Simulation summary

* SnSiGe$_{2}$ (space group P3m1, no. 156), neutral Ge$_{Sn}$ (next to 1 Ge and 3 Si), 32-atom cell: DFT (PBEsol) mean outward shift of the defect site's first shell of neighbours -0.117 Å, largest shift of a host atom 0.136 Å
* GeSiC$_{2}$ (space group P-6m2, no. 187), neutral Va$_{Ge}$, 36-atom cell: r²SCAN+rVV10 mean outward shift of the defect site's first shell of neighbours -0.119 Å, largest shift of a host atom 0.119 Å
* AgAl$_{3}$ intermetallic (space group P-1, no. 2), neutral Al$_{Ag}$, 32-atom cell: DFT (PBE) mean outward shift of the defect site's first shell of neighbours -0.011 Å, largest shift of a host atom 0.050 Å
* hafnium titanium nitride (HfTiN) (space group Cmmm, no. 65), neutral Va$_{N}$ (next to 4 Hf and 2 Ti), 24-atom cell: DFT (PBE) mean outward shift of the defect site's first shell of neighbours 0.025 Å, largest shift of a host atom 0.052 Å
* HfTiSe2Te2 (space group P3m1), neutral Ti-on-Te antisite (next to 3 Ti), 24-atom cell: r²SCAN+D3(BJ) mean outward shift of the defect site's first shell of neighbours 0.046 Å, largest shift of a host atom 0.164 Å
* BaTiSi$_{3}$O$_{9}$ (space group P-6c2, no. 188), neutral Ti$_{Si}$, 28-atom cell: r2SCAN meta-GGA mean outward shift of the defect site's first shell of neighbours 0.167 Å, largest shift of a host atom 0.232 Å
* Mo$_{2}$RuCo intermetallic (space group P4/mmm, no. 123), neutral Ru$_{Mo}$, 32-atom cell: DFT (PBEsol) mean outward shift of the defect site's first shell of neighbours -0.025 Å, largest shift of a host atom 0.053 Å
* rhombohedral BiFeO$_{3}$ (space group R3c, no. 161), neutral Va$_{Bi}$, 40-atom cell: r2SCAN meta-GGA mean outward shift of the defect site's first shell of neighbours 0.166 Å, largest shift of a host atom 0.360 Å